According to DFT-PBEsol, AlZnBaSi2 (I-4m2) has an elastic constant C33 of 80.28 GPa, an elastic constant C44 of 47.64 GPa, a Drude plasma energy (mean over directions) of 4.492 eV, a Drude plasma energy (in the basal plane) of 4.298 eV, a Drude plasma energy (along c) of 4.857 eV and a resistivity times mean free path, ρλ (mean over directions) of 14.49 10⁻¹⁶ Ω m².
At the DFT-HSE06 level, Cu2YCaGe2 (P-3m1) shows an elastic constant C33 of 74.44 GPa, an elastic constant C44 of 44.52 GPa, a Poisson's ratio (Hill average) of 0.229, a longitudinal speed of sound in a polycrystal of 4.827 km/s, a transverse speed of sound in a polycrystal of 2.863 km/s and an elastic Debye temperature of 348.9 K.
At the DFT-HSE06 level, ZnSr4 (I4/mmm) shows an elastic constant C33 of 26.86 GPa, an elastic constant C44 of 9.45 GPa, a Poisson's ratio (Hill average) of 0.223, a longitudinal speed of sound in a polycrystal of 3.049 km/s, a transverse speed of sound in a polycrystal of 1.821 km/s and an elastic Debye temperature of 167.6 K.
At the DFT (LDA) level, Mg2SrH6 (P-31m) shows an elastic constant C33 of 56.86 GPa, an elastic constant C44 of 26.18 GPa, a Poisson's ratio (Hill average) of 0.274, a longitudinal speed of sound in a polycrystal of 5.702 km/s, a transverse speed of sound in a polycrystal of 3.180 km/s and an elastic Debye temperature of 456.2 K.
At the DFT-HSE06 level, Pb2Mg4BaSi (P4/mmm) shows an elastic constant C33 of 65.72 GPa, an elastic constant C44 of 28.35 GPa, a Poisson's ratio (Hill average) of 0.242, a longitudinal speed of sound in a polycrystal of 3.860 km/s, a transverse speed of sound in a polycrystal of 2.253 km/s and an elastic Debye temperature of 247.8 K.
According to DFT-PBEsol, Co2ZrGe2 (I4/mmm) has an elastic constant C33 of 297.3 GPa, an elastic constant C44 of 91.08 GPa, a Poisson's ratio (Hill average) of 0.289, a longitudinal speed of sound in a polycrystal of 5.971 km/s, a transverse speed of sound in a polycrystal of 3.251 km/s and an elastic Debye temperature of 446.1 K.
At the DFT-PBEsol level, Ni3RhLu2 (R-3m) shows an elastic constant C33 of 244.3 GPa, an elastic constant C44 of 58.80 GPa, a Poisson's ratio (Hill average) of 0.331, a longitudinal speed of sound in a polycrystal of 4.467 km/s, a transverse speed of sound in a polycrystal of 2.247 km/s and an elastic Debye temperature of 305.8 K.
At the DFT-PBEsol level, Co2HfB2 (I4/mmm) shows an elastic constant C33 of 439.1 GPa, an elastic constant C44 of 204.1 GPa, a Poisson's ratio (Hill average) of 0.226, a longitudinal speed of sound in a polycrystal of 6.887 km/s, a transverse speed of sound in a polycrystal of 4.096 km/s and an elastic Debye temperature of 628.9 K.
According to DFT-HSE06, Mo2Ni (I4/mcm) has an elastic constant C33 of 442.7 GPa, an elastic constant C44 of 115.8 GPa, a Poisson's ratio (Hill average) of 0.316, a longitudinal speed of sound in a polycrystal of 6.339 km/s, a transverse speed of sound in a polycrystal of 3.285 km/s and an elastic Debye temperature of 456.5 K.
At the DFT-PBEsol level, AlTaTi2C2 (P3m1) shows an elastic constant C33 of 315.0 GPa, an elastic constant C44 of 146.8 GPa, a Poisson's ratio (Hill average) of 0.203, a longitudinal speed of sound in a polycrystal of 7.157 km/s, a transverse speed of sound in a polycrystal of 4.371 km/s and an elastic Debye temperature of 616.7 K.
At the DFT-PBEsol level, PtHfGe2 (P4/nmm) shows an elastic constant C33 of 217.1 GPa, an elastic constant C44 of 79.51 GPa, a Poisson's ratio (Hill average) of 0.297, a longitudinal speed of sound in a polycrystal of 4.301 km/s, a transverse speed of sound in a polycrystal of 2.311 km/s and an elastic Debye temperature of 300.5 K.
According to DFT-HSE06, IrLiRb2Br6 (P-3m1) has an elastic constant C33 of 22.69 GPa, an elastic constant C44 of 1.31 GPa, a Poisson's ratio (Hill average) of 0.320, a longitudinal speed of sound in a polycrystal of 1.873 km/s, a transverse speed of sound in a polycrystal of 0.965 km/s and an elastic Debye temperature of 101.7 K.
According to DFT-PBEsol, AlZnAu4Zr2 (P-3m1) has an elastic constant C33 of 277.8 GPa, an elastic constant C44 of 51.86 GPa, a Poisson's ratio (Hill average) of 0.336, a longitudinal speed of sound in a polycrystal of 4.295 km/s, a transverse speed of sound in a polycrystal of 2.135 km/s and an elastic Debye temperature of 272.0 K.
At the DFT-PBEsol level, SnGe2SiO8 (P-4) shows an elastic constant C33 of 54.50 GPa, an elastic constant C44 of 9.84 GPa, a Poisson's ratio (Hill average) of 0.256, a longitudinal speed of sound in a polycrystal of 3.464 km/s, a transverse speed of sound in a polycrystal of 1.985 km/s and an elastic Debye temperature of 255.8 K.
At the rVV10 level, Zr2HfSe3Te3 (P3m1) shows an elastic constant C33 of 43.73 GPa, an elastic constant C44 of 12.02 GPa and a Poisson's ratio (Hill average) of 0.240.
At the DFT-PBEsol level, RbKLi2Te2 (P4mm) shows an elastic constant C33 of 29.68 GPa, an elastic constant C44 of 9.34 GPa, a Poisson's ratio (Hill average) of 0.258, a longitudinal speed of sound in a polycrystal of 3.156 km/s, a transverse speed of sound in a polycrystal of 1.801 km/s and an elastic Debye temperature of 191.4 K.
According to DFT-PBEsol, Nb3TaC2As2 (P3m1) has an elastic constant C33 of 364.7 GPa, an elastic constant C44 of 185.2 GPa, a Poisson's ratio (Hill average) of 0.255, a longitudinal speed of sound in a polycrystal of 6.545 km/s, a transverse speed of sound in a polycrystal of 3.754 km/s and an elastic Debye temperature of 515.0 K.
At the DFT-PBEsol level, InYSe3 (R3c) shows an elastic constant C33 of 74.91 GPa, an elastic constant C44 of 13.59 GPa, a Poisson's ratio (Hill average) of 0.386, a longitudinal speed of sound in a polycrystal of 3.884 km/s, a transverse speed of sound in a polycrystal of 1.673 km/s and an elastic Debye temperature of 187.9 K.
At the DFT-PBEsol level, Ti2CrN (R-3m) shows an elastic constant C33 of 302.1 GPa, an elastic constant C44 of 19.76 GPa and a largest spin moment on one atom of 1.000 μB.
According to DFT-PBEsol, Al9RhMo2 (P312) has an elastic constant C33 of 264.1 GPa, an elastic constant C44 of 91.15 GPa, a Poisson's ratio (Hill average) of 0.265, a longitudinal speed of sound in a polycrystal of 7.000 km/s, a transverse speed of sound in a polycrystal of 3.956 km/s and an elastic Debye temperature of 532.7 K.
According to DFT-HSE06, TiScN (P-6m2) has an elastic constant C33 of 285.5 GPa, an elastic constant C44 of 62.47 GPa, a Poisson's ratio (Hill average) of 0.220, a longitudinal speed of sound in a polycrystal of 7.899 km/s, a transverse speed of sound in a polycrystal of 4.731 km/s and an elastic Debye temperature of 650.4 K.
At the DFT (LDA) level, ZnCu2I4 (P-42m) shows an elastic constant C33 of 44.62 GPa, an elastic constant C44 of 22.88 GPa, a Poisson's ratio (Hill average) of 0.297, a longitudinal speed of sound in a polycrystal of 3.049 km/s, a transverse speed of sound in a polycrystal of 1.638 km/s and an elastic Debye temperature of 178.3 K.
At the DFT-PBEsol level, RhCaP (P6_3/mmc) shows an elastic constant C33 of 98.94 GPa, an elastic constant C44 of 31.40 GPa, a Drude plasma energy (mean over directions) of 5.613 eV, a Drude plasma energy (in the basal plane) of 6.638 eV, a Drude plasma energy (along c) of 2.524 eV and a resistivity times mean free path, ρλ (mean over directions) of 10.46 10⁻¹⁶ Ω m².
At the DFT-PBEsol level, Ir2BaSb2 (I4/mmm) shows an elastic constant C33 of 80.70 GPa, an elastic constant C44 of 32.43 GPa, a Drude plasma energy (mean over directions) of 3.835 eV, a Drude plasma energy (in the basal plane) of 3.586 eV, a Drude plasma energy (along c) of 4.290 eV and a resistivity times mean free path, ρλ (mean over directions) of 17.41 10⁻¹⁶ Ω m².